First-principles data

Compound; Space group; System; Theory; Result
TiCu3Zn4; P4/mmm; -; DFT-PBEsol; "lattice constant a 3.905 Å; lattice constant c 6.833 Å"
Cd5HgSe4Te2; Cm; neutral Se vacancy (site 1 of 4), 36-atom cell, from the pure elements; DFT-PBEsol; formation energy 2.50 eV